1. a shorted capacitor of polar (Pca21) Hf0.5Zr0.5O2 (111) between Pt(111) electrodes, 6 cation planes thick, ordered alloy, fcc Pt strained to fit the film, abrupt single-domain model, polarization counted from cubic fluorite, with Al in place of all the outermost cations and 1/2 O removed for each outermost cation at its top interface, polarized away from the top interface: TASK on r²SCAN+rVV10 geometries (remark: not checked against measurements; an electrode reconstructed; an electrode reconstructed in the reference capacitor) change in electron barrier height at the top interface relative to the stoichiometric interface 0.03 eV
2. a shorted capacitor of polar (Pca21) ZrO2 (111) between Ru(0001) electrodes, 6 cation planes thick, hcp Ru strained to fit the film, abrupt single-domain model, polarization counted from cubic fluorite, with 1/2 O added and 1/2 H added for each outermost cation at its top interface, polarized away from the top interface: TASK on r²SCAN+rVV10 geometries (remark: not checked against measurements) change in electron barrier height at the top interface relative to the stoichiometric interface 0.41 eV
3. a shorted capacitor of polar (Pca21) Hf0.5Zr0.5O2 (001) between Ti-ended TiN(111) electrodes, 8 cation planes thick, ordered alloy, rock-salt TiN strained to fit the film, abrupt single-domain model, polarization counted from cubic fluorite, with Nb in place of all the outermost cations and 1/2 O added for each outermost cation at its top interface, polarized toward the top interface: PBEsol on r²SCAN+rVV10 geometries (remark: not checked against measurements; the reference film became distorted at an interface) change in electron barrier height at the top interface relative to the stoichiometric interface 0.82 eV
4. a shorted capacitor of wurtzite Al0.67Sc0.33N (0001) between Ti-ended TiN(111) electrodes, 8 cation planes thick, ordered alloy with zigzag chains of the rarer cation, rock-salt TiN strained to fit the film, abrupt single-domain model, with 1/3 N removed and 1/3 O added for each outermost cation at its top interface, polarized away from the top interface: LDA on r²SCAN+rVV10 geometries (remark: not checked against measurements; the electrode is strained by up to 5.6%; a band edge may be pinned at the Fermi level) change in electron barrier height at the top interface relative to the stoichiometric interface -0.30 eV
5. MFM capacitor at V = 0 (film: Pca21 Hf0.5Zr0.5O2 (001), both electrodes: Mo (110)), 8 cation planes thick, ordered alloy, bcc Mo strained to fit the film, abrupt single-domain model, polarization counted from cubic fluorite, with 1/2 O added and 1/2 H added for each outermost cation at its top interface, polarized toward the top interface: PBEsol on r²SCAN+rVV10 geometries (remark: not checked against measurements) change in electron barrier height at the top interface relative to the stoichiometric interface 0.05 eV
6. tetragonal (P4mm) BaTiO3(001) sandwiched between short-circuited Pt(001) electrodes, 17 cation monolayers, BaO terminal planes, fcc Pt electrodes at the film's in-plane lattice, atomically sharp monodomain model, top-interface terminating cations all swapped for Pb, P↑ (toward the top interface): LDA on r²SCAN+rVV10 geometries (remark: not checked against measurements) change in electron barrier height at the top interface relative to the stoichiometric interface -0.41 eV